{"compound": "AlWO₄", "space_group": "#109", "method": "r2SCAN meta-GGA", "largest atomic magnetic moment [μ_B]": 0.40, "μ_0M_s [T]": 0.00, "energy gain of the FM state over the most stable alternative spin configuration [meV per magnetic atom]": -10.2}
{"compound": "La₂CoTiS₅", "space_group": "#99", "method": "r2SCAN+rVV10", "largest atomic magnetic moment [μ_B]": 1.69, "μ_0M_s [T]": 0.00, "absolute spin polarisation at the Fermi level [%]": 0.00, "energy gain of the FM state over the most stable alternative spin configuration [meV per magnetic atom]": -13}
{"compound": "FeNi2Pt2", "space_group": "P4/m", "method": "r2SCAN meta-GGA", "largest atomic magnetic moment [μ_B]": 3.36, "μ_0M_s [T]": 1.02, "absolute spin polarisation at the Fermi level [%]": 66, "energy gain of the FM state over the most stable alternative spin configuration [meV per magnetic atom]": 38}
{"compound": "Fe₂O₂(OH)", "space_group": "#1", "method": "r2SCAN+U+rVV10", "largest atomic magnetic moment [μ_B]": 3.99, "μ_0M_s [T]": 0.00, "energy gain of the FM state over the most stable alternative spin configuration [meV per magnetic atom]": -101}
{"compound": "AuCr2SbO4", "space_group": "R3", "method": "r2SCAN+U+rVV10", "largest atomic magnetic moment [μ_B]": 2.41, "μ_0M_s [T]": 0.00, "absolute spin polarisation at the Fermi level [%]": 0.00, "energy gain of the FM state over the most stable alternative spin configuration [meV per magnetic atom]": -62}
{"compound": "MgCoSnS3", "space_group": "Pnma", "method": "r2SCAN meta-GGA", "largest atomic magnetic moment [μ_B]": 2.29, "μ_0M_s [T]": 0.00, "energy gain of the FM state over the most stable alternative spin configuration [meV per magnetic atom]": -89.3}
{"compound": "Mn₂MoO₆", "space_group": "#162", "method": "r2SCAN+U", "largest atomic magnetic moment [μ_B]": 4.00, "μ_0M_s [T]": 0.00, "energy gain of the FM state over the most stable alternative spin configuration [meV per magnetic atom]": -27}
{"compound": "LiTi₄V₃N₈", "space_group": "#166", "method": "r2SCAN meta-GGA", "largest atomic magnetic moment [μ_B]": 1.30, "μ_0M_s [T]": 0.00, "absolute spin polarisation at the Fermi level [%]": 0.00, "energy gain of the FM state over the most stable alternative spin configuration [meV per magnetic atom]": -91}
{"compound": "HfMnZn₂", "space_group": "#187", "method": "r2SCAN meta-GGA", "largest atomic magnetic moment [μ_B]": 4.13, "μ_0M_s [T]": 0.37, "absolute spin polarisation at the Fermi level [%]": 21, "energy gain of the FM state over the most stable alternative spin configuration [meV per magnetic atom]": -49}
{"compound": "Fe₃IrO₆", "space_group": "#206", "method": "r2SCAN+U", "remark": "the magnetic order is undecided", "largest atomic magnetic moment [μ_B]": 3.93, "μ_0M_s [T]": 0.00, "energy gain of the FM state over the most stable alternative spin configuration [meV per magnetic atom]": -101.7}
{"compound": "Li₂₂Mg₅Mn₄N₁₈", "space_group": "#1", "method": "r2SCANh", "remark": "the magnetic order is undecided", "largest atomic magnetic moment [μ_B]": 1.57, "μ_0M_s [T]": 0.14, "energy gain of the FM state over the most stable alternative spin configuration [meV per magnetic atom]": 2}
{"compound": "Li₆Ti₄Te₉", "space_group": "#164", "method": "r2SCAN meta-GGA", "remark": "the magnetic order is undecided", "largest atomic magnetic moment [μ_B]": 1.00, "μ_0M_s [T]": 0.09, "energy gain of the FM state over the most stable alternative spin configuration [meV per magnetic atom]": 2}
{"compound": "LiFeSeS", "space_group": "#24", "method": "r2SCAN+rVV10", "largest atomic magnetic moment [μ_B]": 3.43, "μ_0M_s [T]": 0.00, "energy gain of the FM state over the most stable alternative spin configuration [meV per magnetic atom]": -480}
{"compound": "CrNb14N15", "space_group": "P-62m", "method": "r2SCAN meta-GGA", "largest atomic magnetic moment [μ_B]": 1.70, "μ_0M_s [T]": 0.00, "absolute spin polarisation at the Fermi level [%]": 0.00, "energy gain of the FM state over the most stable alternative spin configuration [meV per magnetic atom]": -29}
{"compound": "Hf3V7MnAl", "space_group": "P3m1", "method": "r2SCAN meta-GGA", "remark": "the magnetic order is undecided", "largest atomic magnetic moment [μ_B]": 3.73, "μ_0M_s [T]": 0.14, "absolute spin polarisation at the Fermi level [%]": 7, "energy gain of the FM state over the most stable alternative spin configuration [meV per magnetic atom]": 6}
{"compound": "CoNi₇", "space_group": "#187", "method": "r2SCAN meta-GGA", "largest atomic magnetic moment [μ_B]": 2.07, "μ_0M_s [T]": 0.98, "absolute spin polarisation at the Fermi level [%]": 81, "energy gain of the FM state over the most stable alternative spin configuration [meV per magnetic atom]": 54}
{"compound": "CoGaNb₄Te₄", "space_group": "#72", "method": "r2SCAN+rVV10", "largest atomic magnetic moment [μ_B]": 1.79, "μ_0M_s [T]": 0.00, "absolute spin polarisation at the Fermi level [%]": 0.00, "energy gain of the FM state over the most stable alternative spin configuration [meV per magnetic atom]": -11}
{"compound": "ScRuMoO₆", "space_group": "#113", "method": "r2SCAN meta-GGA", "largest atomic magnetic moment [μ_B]": 0.86, "μ_0M_s [T]": 0.00, "absolute spin polarisation at the Fermi level [%]": 0.00, "energy gain of the FM state over the most stable alternative spin configuration [meV per magnetic atom]": -70}
{"compound": "Fe4Rh3Pd", "space_group": "Im-3m", "method": "r2SCAN meta-GGA", "largest atomic magnetic moment [μ_B]": 3.39, "μ_0M_s [T]": 1.78, "absolute spin polarisation at the Fermi level [%]": 81, "energy gain of the FM state over the most stable alternative spin configuration [meV per magnetic atom]": 38}
{"compound": "Mg₄VO₅", "space_group": "#166", "method": "r2SCAN+U", "largest atomic magnetic moment [μ_B]": 2.17, "μ_0M_s [T]": 0.00, "energy gain of the FM state over the most stable alternative spin configuration [meV per magnetic atom]": -284}
{"compound": "CoBi₃", "space_group": "#155", "method": "r2SCAN+rVV10", "remark": "the magnetic order is undecided", "largest atomic magnetic moment [μ_B]": 2.04, "μ_0M_s [T]": 0.19, "absolute spin polarisation at the Fermi level [%]": 16, "energy gain of the FM state over the most stable alternative spin configuration [meV per magnetic atom]": 0.0}
{"compound": "ScVN2", "space_group": "I41/amd", "method": "DFT (PBEsol)", "largest atomic magnetic moment [μ_B]": 0.68, "μ_0M_s [T]": 0.00, "absolute spin polarisation at the Fermi level [%]": 0.00, "energy gain of the FM state over the most stable alternative spin configuration [meV per magnetic atom]": -12}
{"compound": "RbFeSe₂", "space_group": "#15", "method": "r2SCAN meta-GGA", "largest atomic magnetic moment [μ_B]": 3.51, "μ_0M_s [T]": 0.00, "energy gain of the FM state over the most stable alternative spin configuration [meV per magnetic atom]": -372}
{"compound": "TiFeAl", "space_group": "#74", "method": "r2SCAN meta-GGA", "largest atomic magnetic moment [μ_B]": 2.35, "μ_0M_s [T]": 0.30, "absolute spin polarisation at the Fermi level [%]": 5}
{"compound": "Cs₁₂Ba₆MnMo₁₁O₄₈", "space_group": "#1", "method": "r2SCAN+U", "remark": "the magnetic order is undecided", "largest atomic magnetic moment [μ_B]": 0.83}
{"compound": "CoRuO₄", "space_group": "#109", "method": "r2SCAN+U", "largest atomic magnetic moment [μ_B]": 0.41, "μ_0M_s [T]": 0.18, "absolute spin polarisation at the Fermi level [%]": 30, "energy gain of the FM state over the most stable alternative spin configuration [meV per magnetic atom]": 21}
{"compound": "GeVO₄", "space_group": "#65", "method": "r2SCAN meta-GGA", "largest atomic magnetic moment [μ_B]": 0.76, "μ_0M_s [T]": 0.00, "energy gain of the FM state over the most stable alternative spin configuration [meV per magnetic atom]": -24}
{"compound": "Ba₃B₂", "space_group": "#63", "method": "r2SCAN meta-GGA", "remark": "the magnetic order is undecided", "largest atomic magnetic moment [μ_B]": 0.01, "μ_0M_s [T]": 0.01, "absolute spin polarisation at the Fermi level [%]": 33}
{"compound": "ErFe3B2", "space_group": "P6/mmm", "method": "r2SCAN meta-GGA", "remark": "4f moments left out", "largest atomic magnetic moment [μ_B]": 2.23, "μ_0M_s [T]": 0.00, "absolute spin polarisation at the Fermi level [%]": 0.00, "energy gain of the FM state over the most stable alternative spin configuration [meV per magnetic atom]": -14}
{"compound": "Cu2Ge2O5", "space_group": "R-3m", "method": "r2SCAN meta-GGA", "remark": "the magnetic order is undecided", "largest atomic magnetic moment [μ_B]": 0.19, "μ_0M_s [T]": 0.05, "absolute spin polarisation at the Fermi level [%]": 78, "energy gain of the FM state over the most stable alternative spin configuration [meV per magnetic atom]": 0.0}
{"compound": "CrIr", "space_group": "#51", "method": "r2SCAN meta-GGA", "largest atomic magnetic moment [μ_B]": 2.39, "μ_0M_s [T]": 0.00, "absolute spin polarisation at the Fermi level [%]": 0.00, "energy gain of the FM state over the most stable alternative spin configuration [meV per magnetic atom]": -330.2}
{"compound": "Mg₂MoO₄", "space_group": "#227", "method": "r2SCAN meta-GGA", "largest atomic magnetic moment [μ_B]": 0.99, "μ_0M_s [T]": 0.00, "energy gain of the FM state over the most stable alternative spin configuration [meV per magnetic atom]": -2}